Computed values

According to DFT-r2SCAN, SnZrGe2Si2N8 (Pm) (-3% biaxial strain in the (010) plane) has a calculated band-gap energy of 2.32 eV.
According to PBE+D3(BJ), alpha-TiNBr (Pmmn) ((001) in-plane biaxial strain of +0.75%) (remark: without LO-TO splitting) has a maximum zone-center phonon frequency (no LO-TO splitting) of 625 cm⁻¹.
At the PBE0@PBE level, CsCdF2I (Pmmm) ((001) in-plane biaxial strain of +1%) shows a calculated smallest direct gap of 3.988 eV.
Experiment gives unstrained SiO2 (α-quartz (low quartz), P3121) a density of 2.65 g/cm³. Experiment gives unstrained SiO2 (α-quartz, P3121) a = 4.913, c = 5.405 Å. According to DFT-PBEsol, low quartz (SiO2) ((0001) in-plane biaxial strain of -4.5%) has a unit-cell edge length a of 4.736 angstrom, a cell length c of 5.506 angstrom, a density of 2.799 g/cm3, a mean nearest-neighbor separation of 1.618 angstrom, a shortest O–X distance (X in the first shell) of 1.618 angstrom and a maximum first-shell O–neighbour separation r_max of 1.626 angstrom.
According to DFT-r2SCAN, In5AlAs6 (Cm) has a mean atomic volume of 27.4 Å³/atom.
According to HSE06@PBE, In2AlAs3 (Cc) (+2% biaxial strain in the (010) plane) has a calculated smallest direct gap of 0.717 eV.
At the DFT-PBE level, Hf2CN (R-3m) shows a mean atomic volume of 12.2 Å³/atom.
At the DFT-PBEsol level, NaYBi6 (P4/mmm) (+2.25% uniaxial strain along [001]) shows a mean ε_trans of -0.908 %.